Calculated properties

Crystal	Case	Method	Smallest C-Pt-MeCp angle [degrees]	Largest C-Pt-MeCp angle [degrees]	H-Pt-MeCp angle [degrees]
gaseous Pt(MeCp)HMe2	name: hydridodimethyl(methylcyclopentadienyl)platinum	ωB97X-D3(BJ)	128	130	132